- [Sr(NH$_3$)(H$_2$O)$_8$]²⁺ dissolved in water, tricapped trigonal prismatic, singlet: B3LYP-D4/C-PCM with no outer waters highest harmonic frequency 3851 cm⁻¹
- structurally rearranged OH-functionalized amorphous InGaZnO$_4$ that has adsorbed 0.9 HF molecules per square nanometer, reaction HF(g) → HF(surface, split or whole), cell area 1.16 nm²: rev-vdW-DF2//r2SCAN+rVV10 (remark: not checked against measurements; one patch of a glass that a learned potential made) average reaction energy from zero to this coverage -1.29 eV
- adsorbate-free monoclinic WO$_3$(001) surface, ordered monolayer of the thiol C11H22S (R-SH → RS* + H*, R = undec-10-enyl, H* on a surface anion), grafting density 1.84 molecules/nm², 1 per simulation cell: rev-vdW-DF2 (remark: protons moved, so the layer isn't quite the equation's product) number of gauche defects in the tails 0 per cell, ⟨N$_{bonds}$⟩ (molecule–surface) 1 per molecule, S–W adsorption bond length (S of the molecule, W of the surface) 2.81 Å
- Co(CO)$_3$(NO)/Co(0001), clean surface, non-dissociative adsorption, θ = 1.19 nm⁻²: r2SCAN+rVV10 substrate deformation energy E$_{def}$,sub 0.33 eV, adsorbate distortion energy 1.98 eV, interaction energy of the deformed adsorbate and surface -4.99 eV, nonlocal dispersion contribution to the adsorption energy -0.70 eV
- cubic diamond (carbon), C$_{\mathrm{i}}$ defect, minimum-energy configuration at every charge state: HSE06 hybrid DFT ΔE$_f$ (q = +1, E$_F$ = E$_{VBM}$) at a hydrostatic volume change ΔV/V$_0$ = -1.5% 459 meV, ΔE$_f$ (q = +1, E$_F$ = E$_{VBM}$) at a hydrostatic volume change ΔV/V$_0$ = +1.5% -447 meV, change in defect formation energy at -2% biaxial strain in the (001) plane, most favorable orientation, charge state +1, Fermi level at the VBM 610 meV, change in defect formation energy at +2% biaxial strain in the (001) plane, most favorable orientation, charge state +1, Fermi level at the VBM -1275 meV, E$_{form}$(ε = -1%) − E$_{form}$(ε = 0), uniaxial σ ∥ [110], q = +1, E$_F$ = E$_V$, lowest-energy orientation 163 meV, E$_{form}$(ε = +1%) − E$_{form}$(ε = 0), uniaxial σ ∥ [110], q = +1, E$_F$ = E$_V$, lowest-energy orientation -326 meV
- wurtzite AlN co-doped with In (12.5% of cation sites) and Y (12.5% of cation sites), fully relaxed, single Al$_{36}$In$_6$Y$_6$N$_{48}$ SQS: DFT (PBEsol) static relative permittivity ε$_r$ normal to c at constant strain 9.84, ε$_∥$(0) for E ∥ c at fixed strain 12.10
- amorphous In-Ga-Zn-O (In:Ga:Zn = 5:1:6), O atom (bonded to 1 In and 2 Zn; to 2 In and 2 Zn without the defect; 3.49 Å from the defect) at an O vacancy holding one H (charge -1; as H on metal; the missing O was bonded to 1 In, 1 Ga and 1 Zn; nearest metals In at 1.7 Å, In at 2.0 Å, In at 2.3 Å, Zn at 2.3 Å and Zn at 3.7 Å): HSE06 on r2SCAN geometries (remark: such values missed their lab check; a learned potential made the glass; the structure isn't a minimum in HSE06; metals trap two of the electrons, and in HSE06 such forms are almost never as stable as charge +1) nuclear quadrupole coupling constant C_Q of ¹⁷O 2.91 MHz
- beta-trisilicon tetranitride, Sb$_{\mathrm{N}}$ defect, charge -1, spin 1/2, on the N site with 3 Si at a mean 1.74 Å, about Cs symmetry, nucleus: Si with 4 N at 1.68 to 1.75 Å, 3.1 Å from the atom with the most spin, mean of 2 alike: r2SCAN on HSE06 geometries (remark: this charge is never the stable one; the isotropic part lacks core polarization) ²⁹Si a$_{iso}$ -109 MHz, anisotropic ²⁹Si hyperfine constant b (A∥ = a + 2b) -5.77 MHz
- the gas-phase reaction Ta(nPr)F4 → TaHF4 + propene: PBE0-D3(BJ) absolute wavenumber of the transition state's imaginary normal mode 385 cm⁻¹, r‡(C···H), breaking 1.693 Å, r‡(Ta···C), breaking 2.389 Å, R$_{TS}$(Ta-H) for bond formation 1.812 Å
- dissociative ionization of gas-phase SF$_4$Cl by electron impact to give SF$_4$⁺ + Cl + 2e⁻: PBE0-D3(BJ)//ωB97X-D3(BJ) (remark: not checked against measurements) thermochemical onset at 0 K 11.97 eV
- 4H-carborundum, Be$_{\mathrm{C}}$ defect, 4H polytype, quasicubic carbon site, -2 charge state, defect density 1 × 10²⁰ cm⁻³, without phonon-electron scattering: PBEsol (partly with r2SCAN force constants) + T-matrix and Boltzmann transport (remark: the same calculation in r2SCAN missed its lab check on dopants that give free carriers; the defect's scattering is probably a little low; the change in the bonds probably reaches beyond the atoms calculated) average phonon-defect scattering rate at 2 THz 0.21 ns⁻¹, average phonon-defect scattering rate at 3 THz 1.1 ns⁻¹, average phonon-defect scattering rate at 4 THz 3.8 ns⁻¹, average phonon-defect scattering rate at 6 THz 37 ns⁻¹, average phonon-defect scattering rate at 8 THz 140 ns⁻¹, average phonon-defect scattering rate at 12 THz 110 ns⁻¹
- Li single atom on free-standing 1H-phase MoS$_2$ monolayer with one Nb dopant occupying one Mo site: rev-vdW-DF2 on r2SCAN+rVV10 geometries (remark: the same calculation in r2SCAN+rVV10 missed its lab check) E$_{bind}$ at the most favourable binding site, free-atom reference, positive when bound 3.64 eV, transition-state energy relative to the isolated atom, for passage through the sheet 1.94 eV, relative energy of the deepest site (zero: adatom on pristine sheet) -1.92 eV, energy of the penetration transition state referenced to the adatom on the pristine sheet 3.66 eV
- Pca2_1 HfO$_2$:(La,Sc) with 6.25% La and 6.25% Sc on the cation sublattice and 3.12% charge-compensating V_O on the O sublattice, fully relaxed, single Hf$_{28}$La$_2$Sc$_2$O$_{62}$ SQS: HSE06 hybrid DFT (remark: not checked against measurements) theoretical bandgap energy (counting any defect levels) 5.1 eV
- 2nd TS of Ga-As scission in GaAs wet etching (etchant H$_3$PO$_4$, water solvent, cluster model Ga(OH)$_2$(H$_2$O)-AsH$_2$), 4 further explicit waters, etchant at 1 mol/L, a path on which the metal first binds the new group; at this point: 2 H transfers: ωB97M-V/SMD//B3LYP-D4 WBI of the Ga–As bond to the leaving group 0.83, partial charge on the central Ga from IAO population analysis 1.14 e, intrinsic atomic orbital (IAO) charge of the departing arsenic 0.17 e
- aqueous SiH(OH)$_2$-GeH$_3$ + HF reaction (Si–Ge cleavage, SiGe cluster model), plus 3 explicit H2O, etchant conc. 1 M, proceeding associatively: ωB97M-V/SMD//B3LYP-D4 (remark: this method missed its lab check) ΔE$_{el}$(separated reactants → product complex) -150.2 kJ/mol
- amorphous In-Ga-Zn-O (In:Ga:Zn = 3:1:1), Zn atom (neighbours O at 1.96, 2.03, 2.03 and 2.04 Å; nearest metal Zn at 3.12 Å), quenched, defect-free, sample ID 4: HSE06 ΔSCF on r2SCAN geometries (remark: not checked against measurements; a learned potential made the glass) Zn 2p core-level binding energy shift relative to the Zn average in the defect-free film 0.11 eV
- diamond cubic Si [Fd-3m], Fe on Si's site, charge -1, 1 unpaired electron, no free-carrier scattering: r2SCAN + T-matrix and Boltzmann transport (remark: this method missed its lab check on dopants that give free carriers; leaves out scattering by the defect's spin or reorientation; rough, as its electronic state depends on the k-points) defect concentration n$_d$ that lowers κ$_L$ by 10% at 300 K 5e+17 per cm³, defect concentration n$_d$ that lowers κ$_L$ by 50% at 300 K 2.1e+19 per cm³
- w-aluminium nitride, Co$_{\mathrm{Al}}$ defect, orientation-averaged, defect charge -1, spin moment 3 μ$_B$, concentration 1·10²⁰ cm⁻³, neglecting scattering by free electrons and holes: PBEsol (partly with r2SCAN force constants) + T-matrix and Boltzmann transport (remark: the same calculation in r2SCAN missed its lab check on dopants that give free carriers; the defect's scattering is probably a little low; leaves out scattering by the defect's spin or reorientation) phonon heat conductivity at a temperature of 200 K 225 W m-1 K-1, phonon heat conductivity at a temperature of 400 K 115 W m-1 K-1, phonon heat conductivity at a temperature of 600 K 80.2 W m-1 K-1
- SiMe3Cl adsorbed on bare Ti(0001), coverage 0.84 per nm², intact: rev-vdW-DF2 (remark: the same calculation in r2SCAN+rVV10 missed its lab check; the program warned about an electronic state; at best metastable, as a reacted form is lower in r2SCAN+rVV10) E$_{ad}$ (negative values indicate attraction to the surface) -0.85 eV
- sphalerite zinc telluride, O$_{\mathrm{i}}$ defect, chemical potentials referenced to the elemental phases: r2SCAN+rVV10 with HSE06 band edges (remark: a lower state may be missing; not checked against measurements) formation energy for E$_F$ in the middle of the band gap -0.39 eV, most stable charge state with the Fermi level at midgap 0.00 e
- a 3-layer stack of InSe in AbbA BccB CaaC stacking, sites lettered from the bottom, anions in capitals: HSE06 on r2SCAN+rVV10 geometries (remark: not checked against measurements) theoretical bandgap energy 1.6 eV
- Si$_4$O$_5$N$_2$ on (001)-oriented Si, Si dangling bond (backed by three Si, a centre of the Pb family) near the interface, 0.9 Å into the Si from interface 1, total charge 0, reaction: Si-H + H′2 → Si-H′ + HH′: HISS (remark: one path at one site in one model; the same calculation in HSE06 missed its lab check) reactant-state energy measured from the neutral passivated site and a gas-phase H$_2$ molecule at infinite separation 0.48 eV, transition-state energy E$_{TS}$ referenced to the isolated neutral passivated dangling bond and H$_2$(g) 2.71 eV, FS energy vs. lone neutral passivated center and H$_2$(g) 0.61 eV
- bare bixbyite Y2O3(111), 1.94 nm² cell: r2SCAN+rVV10 valence band maximum of the slab's upper half relative to vacuum -5.70 eV, conduction band minimum of the slab's upper half relative to vacuum -2.19 eV
- Pb-substituted Pbca HfO$_2$ (antipolar orthorhombic), Pb/(all cations) = 3.12%, compensating O vacancy site fraction = 1.56%, fully relaxed, single Hf$_{31}$PbO$_{63}$ SQS: r2SCAN meta-GGA (remark: not checked against measurements) theoretical bandgap energy (counting any defect levels) 3.6 eV
- polar orthorhombic (Pca21) HfO2 with Mn on 3.12% of the cation sites and compensating vacancies on 1.56% of the O sites, stress-free, one quasi-random Hf31MnO63 cell, uniform polarization reversal through the tetragonal structure: r2SCAN+rVV10 transition-state volume per cation 33.16 Å3, theoretical bandgap energy (at the transition state) 2.5 eV
- Ta-site Rh in amorphous Ru$_{37}$Ta$_{37}$N$_{26}$, mean across local environments, one per site: PBEsol on r2SCAN geometries (remark: not checked against measurements; a learned potential made the glass; only 2 sites gave a value) ΔE$_{sub}$, reference: bulk Rh, bulk Ta 1.71 eV
- wurtzite CoO(0001) with 5.7 bridging OH per nm² (a model of cobalt's native oxide), reaction RuCp2 → Ru(C5H5)* + C5H5* (RuCp2 = bis(cyclopentadienyl)ruthenium), 1.40 nm² cell, gas at 10 Pa: transition-state theory on optB88-vdW//r2SCAN+rVV10 (remark: r2SCAN+rVV10 missed its lab check on sticking probabilities; a lower path may exist; the saddle covers only part of the step; this method nearly closes the oxide's gap; with estimated vibrations) lg(k/s⁻¹) for the reaction starting from the adsorbed state, 250 °C -7.3
- gaseous InMe2(NMe2), name: (dimethylamido)dimethylindium: ωB97M-V//ωB97X-D3(BJ) ΔE$_{relax}$ (cation, neutral geometry → cation geometry) -0.50 eV
- gas-phase dissociative electron attachment e⁻ + TaCl4(NEtMe) → TaCl4 + NEtMe⁻: B2GP-PLYP-D3(BJ)//ωB97X-D3(BJ) (remark: not checked against measurements) thermochemical onset at 0 K 2.93 eV
- amorphous In-Ga-Zn-O (In:Ga:Zn = 1:1:4), O atom (bonded to 2 In and 1 Zn; to 2 In and 2 Zn without the defect; 2.98 Å from the defect) at an O vacancy (charge 0; the missing O was bonded to 1 In and 3 Zn; nearest metals Zn at 1.5 Å, Zn at 1.7 Å, Zn at 1.8 Å, In at 2.3 Å and Zn at 3.3 Å): r2SCAN meta-GGA (remark: such values missed their lab check; a learned potential made the glass) nuclear quadrupole coupling constant C_Q of ¹⁷O -2.94 MHz, EFG asymmetry parameter η 0.71
- amorphous In-Ga-Zn oxide (In:Ga:Zn = 2:1:2), Zn atom (bonded to 3 O; 3.60 Å from the defect) at interstitial H (charge -1; as a hydroxyl; nearest metals In at 2.6 Å, Zn at 2.7 Å, In at 2.7 Å, In at 2.7 Å and In at 2.8 Å): r2SCAN meta-GGA (remark: such values missed their lab check; a learned potential made the glass; it may ionize in a larger cell; metals trap two of the electrons, and in HSE06 such forms are almost never as stable as charge +1; includes a lasting rearrangement of the glass) zinc-67 quadrupolar coupling C_Q 54.9 MHz, EFG asymmetry parameter η 0.13
- a-SiO$_2$ slab with 4.1 surface OH per nm², reaction [CHO2]* + Mo(CO)6 → [CHO2]Mo(CO)5* + CO at a full inhibitor layer of HCOOH (bound by HCOOH + OH* → CHO2* + H2O; 4.1 per nm²), less one molecule per cell,, A = 1.45 nm², P = 10 Pa: transition-state theory on optB88-vdW//r2SCAN+rVV10 (remark: not checked against measurements; one patch of a glass that a learned potential made; the slab has a lower form; with estimated vibrations) activation energy from the local Arrhenius slope for gaseous product desorption at 250 °C 0.12 eV, decadic logarithm of the rate constant for release of the gaseous product from the surface in s⁻¹ at 250 °C 12.4